Calculated properties

With r²SCAN, we obtain for In₈CaLi₄ (I4/mmm) an absorptive part of the interband relative permittivity at 0.5 eV of 107, an absorptive part of the interband relative permittivity at 0.75 eV of 66, an absorptive part of the interband relative permittivity at 1 eV of 55, an absorptive part of the interband relative permittivity at 1.25 eV of 53, an absorptive part of the interband relative permittivity at 1.5 eV of 34 and an absorptive part of the interband relative permittivity at 2 eV of 23.
With r²SCAN, we obtain for Ir₃Rh₃Zr₂ (Pmmm) a density of states at the Fermi energy of 0.68 per eV per atom.
With r²SCAN, we obtain for Mo2Ir2PtB5 (Imm2) a number of electrons in occupied 4d states per Mo atom of 5.1, a Mo 4d-band center vs. EF (occupied states) of -3.70 eV, a number of electrons in occupied 5d states per Ir atom of 7.8, an Ir 5d-band center vs. EF (occupied states) of -4.04 eV, a number of electrons in occupied 5d states per Pt atom of 8.8 and a Pt 5d-band center vs. EF (occupied states) of -4.44 eV.
Calculations on Pd₃MnCa₂Ge₄ (P4̄m2) with r²SCAN (remark: metallic, and in good metals electrons carry most of the heat) yield a bulk-to-shear modulus ratio of 3.20, a compressional wave velocity of 4.44 km s⁻¹, a shear sound velocity of 2.08 km s⁻¹, an average sound speed v_avg of 2.35 km s⁻¹, a Debye temperature of 262 K and a κph,min of 0.68 W/m·K.
With r²SCAN, we obtain for Y₃Ca₂S₆ (C2/m) a 400–700 nm absorption cross section per volume of a sphere in water in the small-particle limit of 1.2 μm²/μm³ and a 700–1350 nm absorption cross section per volume of a sphere in water in the small-particle limit of 16 μm²/μm³.
With r²SCAN, we obtain for Zn₄AuBa₂Ge₃ (P4̄m2) a density of states at the Fermi energy including spin-orbit interaction of 0.35 per eV per atom.
Calculations on CuRbBr₂F (P2₁/m) with HSE06 yield a calculated smallest valence-to-conduction band separation at the same k-point of 2.27 eV.
Calculations on Cu₂Y₂O₅ (Pnma) with r²SCAN yield an electron effective mass m* of 6.20 m_e.
Calculations on SrCu2Zn9 (I41/amd) with r²SCAN yield an absorptive part of the interband relative permittivity at 3 eV of 12 and an absorptive part of the interband relative permittivity at 5 eV of 4.1.
Calculations on V₃As₂ (P4/m) with r²SCAN (remark: metallic, and in good metals electrons carry most of the heat) yield a bulk-to-shear modulus ratio of 1.36, a compressional wave velocity of 5.65 km s⁻¹, a shear sound velocity of 3.44 km s⁻¹, an average sound speed v_avg of 3.80 km s⁻¹, a Debye temperature of 458 K and a κph,min of 1.1 W/m·K.
With r²SCAN, we obtain for IrZr₃C (Cmcm) a CIE L* of 77, a CIELAB a* of -1, a CIELAB b* of 6 and a C* value in CIELAB color space of 6.
With r²SCAN, we obtain for rock-salt silver chloride a linear pressure coefficient of Eg of -0.5 meV/GPa, a calculated band gap volume deformation potential of 0.02 eV, a calculated hydrostatic deformation potential of the lowest direct gap (dE/d ln V) of -3.46 eV and an incompressibility K of 50.5 GPa. As measured, AgCl (Fm-3m) has a bulk modulus of 44.17 GPa (rock salt, single crystal, from stiffness constants).
With r²SCAN, we obtain for ScNbFe4 (F-43m) a logarithmic volume derivative of the magnetic moment of 1.21 and an incompressibility K of 136 GPa.
With r2SCAN+rVV10, we obtain for C₈H₈CoN₄O₂S₂ (P2₁/c) an in-plane electron effective mass of 4.2 m_e, an electron effective mass mn* (density of states) of 7.3 m_e, a Nc at 300 K of 4.9e+20 cm^-3, an energy of the next same-spin conduction band above the lowest conduction band of 0.00 eV, an effective mass of a hole (m*h) of 3.7 m_e and an in-plane hole effective mass m*h,∥ of 2.6 m_e.
Calculations on AlFeLa (C2/m) with r²SCAN yield an EFG Vzz (La) of 11.2 ×10²¹ V/m², a lanthanum electric field gradient (EFG) asymmetry parameter of 0.29, a magnitude of the La quadrupole coupling constant of 56.0 MHz, a highest nuclear quadrupole resonance frequency of lanthanum of 11.9 MHz, an EFG Vzz (Fe) of 7.94 ×10²¹ V/m² and an iron electric field gradient (EFG) asymmetry parameter of 0.80.
With r²SCAN, we obtain for Mn2Ni4Zn2C (I4/mmm) a magnitude of the Ni quadrupole coupling constant of 10.3 MHz, a highest nuclear quadrupole resonance frequency of nickel of 5.52 MHz, an EFG Vzz (Zn) of 0.76 ×10²¹ V/m², a zinc electric field gradient (EFG) asymmetry parameter of 0.00, a magnitude of the Zn quadrupole coupling constant of 2.25 MHz and a highest nuclear quadrupole resonance frequency of zinc of 0.676 MHz.
Calculations on Ga₃Au₄Sb₃ (P3m1) with r²SCAN yield a CIE L* of 88, a CIELAB a* of 1, a CIELAB b* of 1 and a C* value in CIELAB color space of 1.
Calculations on LaScTe2 (R-3m) with r2SCAN+rVV10 yield an EFG Vzz (La) of -0.85 ×10²¹ V/m², a lanthanum electric field gradient (EFG) asymmetry parameter of 0.00, a magnitude of the La quadrupole coupling constant of 4.24 MHz, a highest nuclear quadrupole resonance frequency of lanthanum of 0.909 MHz, an EFG Vzz (Sc) of -0.22 ×10²¹ V/m² and a scandium electric field gradient (EFG) asymmetry parameter of 0.00.
Calculations on Al₆PtCo₅ (Cmmm) with r²SCAN yield an orbital-resolved DOS at EF for Co 3d (eV⁻¹ per Co atom) of 0.28, an orbital-resolved DOS at EF for Pt 5d (eV⁻¹ per Pt atom) of 0.096 and an orbital-resolved DOS at EF for Al 3p (eV⁻¹ per Al atom) of 0.11.
Calculations on CuPd₈Ca₃ (R3m) with r²SCAN yield an absorptive part of the interband relative permittivity at 0.5 eV of 69, an absorptive part of the interband relative permittivity at 0.75 eV of 50, an absorptive part of the interband relative permittivity at 1 eV of 41, an absorptive part of the interband relative permittivity at 1.25 eV of 34, an absorptive part of the interband relative permittivity at 1.5 eV of 24 and an absorptive part of the interband relative permittivity at 2 eV of 15.
With r²SCAN, we obtain for In₆Ni₄Y (I4̄2m) an EFG Vzz (Y) of 6.18 ×10²¹ V/m², an yttrium electric field gradient (EFG) asymmetry parameter of 0.00, an EFG Vzz (Ni) of 2.25 ×10²¹ V/m², a nickel electric field gradient (EFG) asymmetry parameter of 0.81, a magnitude of the Ni quadrupole coupling constant of 8.79 MHz and a highest nuclear quadrupole resonance frequency of nickel of 4.85 MHz.
With r2SCAN+U, we obtain for AlCoTeO₆ (C2/c) a largest on-site spin moment (sphere-integrated) of 3.08 Bohr magnetons, an avg. spin splitting (VBM − 1 eV to VBM) of 0.035 eV, an avg. spin splitting (CBM to CBM + 1 eV) of 0.029 eV and an energy difference E_non-AM − EAM between the most stable non-altermagnetic and altermagnetic orders of 9.7 meV per magnetic atom.
Calculations on C₄H₅CdN₂O₄P (P2₁/c) with r2SCAN+rVV10 yield a number of electrons in occupied 2p states per O atom of 5.1, a centre of gravity of the occupied O 2p states with respect to the top of the valence band of -3.01 eV, a number of electrons in occupied 2p states per N atom of 3.6, a centre of gravity of the occupied N 2p states with respect to the top of the valence band of -4.25 eV, a number of electrons in occupied 1s states per H atom of 0.6 and a centre of gravity of the occupied H 1s states with respect to the top of the valence band of -6.28 eV.
With r²SCAN, we obtain for FeTiGe (Amm2) a shortest Fe–Ge distance of 2.39 angstrom and a shortest Ti–Ge distance of 2.62 angstrom.